First-principles data

With transition-state theory on ωB97M-V//r²SCAN+rVV10, we obtain for HfCl4 adsorbed on a full inhibitor layer of butanethiol (bound by BuSH + NH2* → C4H9S* + NH3; 3.8 per nm²) on aminated m-HfO$_2$(001) slab carrying bridge-bonded NH$_2$ (3.8 nm⁻²) and bridge-bonded OH (3.8 nm⁻²) (1.06 nm² surface unit cell, gas-phase pressure of 10 Pa) (remark: not checked against measurements; the slab has a lower form; with estimated vibrations) a log10 of the equilibrium fractional coverage by the intact molecule at 250 °C, ignoring reactions of -9.6.

With transition-state theory on rev-vdW-DF2//r²SCAN+rVV10, we obtain for dicarbonyl(cyclopentadienyl)(ethyl)ruthenium adsorbed on a full inhibitor layer of aniline (bound by aniline → C6H6N* + ½ H2; 4.5 per nm²), less one molecule per cell, on clean (100) surface of TiN (1.78 nm² surface unit cell, gas-phase pressure of 10 Pa) (remark: not checked against measurements; with estimated vibrations) a log10 of the equilibrium fractional coverage by the intact molecule at 250 °C, ignoring reactions of -9.0.

Calculations on the reaction O-H* + Ru(tmm)(CO)3 → O-Ru(CO)3(tmm·H)* (Ru(tmm)(CO)3 = tricarbonyl(trimethylenemethane)ruthenium) at a full inhibitor layer of (dimethylamino)trimethylsilane (bound by SiMe3(NMe2) + H* → SiC3H9* + C2H7N; 2.5 per nm²) on hydroxylated α-cristobalite SiO$_2$(101) (4.9 single silanols/nm²) (1.63 nm² surface unit cell, gas-phase pressure of 10 Pa) with transition-state theory on optB88-vdW//r²SCAN+rVV10 (remark: not checked against measurements; from a constrained structure, not a true saddle; with estimated vibrations) yield an Arrhenius parameter E$_a$ for the rate constant from the adsorbed state at 250 °C of 2.22 eV, a log10 of the surface reaction rate constant relative to the adsorbed state, k in s⁻¹, T = 250 °C of -8.9, a log10 of the backward rate constant (s⁻¹) at 250 °C of 5.0 and a log10 of the forward turnover frequency in s⁻¹ at 250 °C, neglecting the reverse reaction of -17.4.

With transition-state theory on optB88-vdW//r²SCAN+rVV10, we obtain for the reaction HfCl4 → HfCl3* + Cl* at a full inhibitor layer of octylphosphonic acid (bound by OctPO3H2 → PC8H18O3* + ½ H2; 5.4 per nm²) on clean W(110) (1.48 nm² surface unit cell, gas-phase pressure of 10 Pa) (remark: not checked against measurements; a higher saddle may lie on the way; from a constrained structure, not a true saddle; includes a rearrangement of the surface; other bonds change too; the inhibitors move aside, over an unknown barrier; with estimated vibrations) a lg(r$_{net}$ / s⁻¹) per site, competing pathways excluded, T = 150 °C of -25.2, a lg(r$_{net}$ / s⁻¹) per site, competing pathways excluded, T = 250 °C of -20.7 and a lg(r$_{net}$ / s⁻¹) per site, competing pathways excluded, T = 350 °C of -17.5.